| crystal | symmetry | case | theory | remark | result |
|---|---|---|---|---|---|
| RbMgSbBr6 | P312 | Te substituting for Br, 16.7% Te | PBEsol | doubtful: the k-mesh, or the interpolation on it, may be too coarse | net magnetic moment of the simulation cell (spin only) 0.500 Bohr magnetons; highest spin moment of any atom 0.220 Bohr magnetons |
| In8P3As5 | R3m | neutral P-on-In antisite (site 2 of 8), 48-atom cell, from the pure elements | r2SCAN+D4 | doubtful: it includes the strain energy of another functional's geometry | energy of formation 2.66 eV |
| BiInPt2Ti2 | I-42d | - | PBEsol | - | heat of formation -0.62 eV atom⁻¹ |
| Cd5MgS6 | P3m1 | - | r2SCAN | - | lattice constant a 4.140 angstrom; unit cell dimension c 20.16 angstrom |